First-principles data

crystal & space group & theory & result \\
\hline
MnFeB & Cmcm & r2SCAN & permittivity at 633 nm (ε1) -1.5; permittivity at 633 nm (ε2) 24 \\
ordered Mg₀.₄Cd₀.₆Te₀.₂S₀.₈ & #119 & r2SCAN+rVV10 & bulk modulus 57 GPa \\
Ag₄Br₃Cl₂ & #15 & r2SCAN+rVV10 & mean Bader charge (Ag) 0.61 e; mean Bader charge (Br) -0.44 e; mean Bader charge (Cl) -0.56 e \\
Zn₂YGdAs₂O₂ & #99 & r2SCAN shifted to the HSE06 gap & calculated onset above band gap 0.55 eV; onset of direct absorption at 10 per μm 2.72 eV; direct absorption at 589 nm 0.21 per μm; efficiency of an ideal solar cell 0.5 μm thick by direct absorption 13.6 % \\
ordered RhSb₀.₅As₀.₅ & #26 & r2SCAN & resistivity times mean free path along worst axis 35.2 ×10⁻¹⁶ Ω m² \\
ScYLaTe₃ & #11 & r2SCAN+rVV10 & site moments (La) 0.04 μB; site moments (Y) 0.17 μB; site moments (Sc) 0.58 μB \\
La2CoRh & Amm2 & r2SCAN & mean Bader basin volume (La) 24.2 Å³; mean Bader basin volume (Co) 21.9 Å³; mean Bader basin volume (Rh) 26.2 Å³ \\
Ba2NdRuO6 & C2/m & r2SCAN & electron mass (normal to the bc plane) 0.59 m_e; electron mass (along c) 1.1 m_e; electron mass (along b) 1.2 m_e \\
RuHgF₅ & #15 & r2SCAN+rVV10 & magnetic moment 0.00 μB per atom \\
Sc₄Sb₂N & #139 & r2SCAN & interband ε2 (3 eV) 10; interband ε2 (5 eV) 9.1 \\
ZrCe₄O₁₀ & #166 & r2SCAN & field gradient Vzz (Zr) -6.50 ×10²¹ V/m²; field gradient's asymmetry (Zr) 0.00; quadrupole coupling size (Zr) 27.6 MHz; highest NQR line (Zr) 8.29 MHz \\
KTi(SO4)2·H2O & P21/m & r2SCAN+U & gap slope with pressure 0.7 meV/GPa; calculated gap slope with log volume -0.02 eV; calculated least direct gap slope with log volume 0.22 eV; log moment slope with log volume 0.01; hydrostatic bulk modulus 34.5 GPa \\
CrV₅P₆O₂₄ & #1 & r2SCAN+U & nearest neighbours (P–O) 1.49 Å; nearest neighbours (V–O) 1.91 Å; nearest neighbours (Cr–O) 1.92 Å \\
Li₂RbH₃ & #139 & r2SCAN & mean Bader charge (Rb) 0.75 e; mean Bader charge (Li) 0.88 e; mean Bader charge (H) -0.83 e \\
AuSmSb₂ & #129 & r2SCAN+rVV10 & bulk modulus 80 GPa \\
Ni₆MoSb & #25 & r2SCAN & interband ε2 (3 eV) 15; interband ε2 (5 eV) 7.9 \\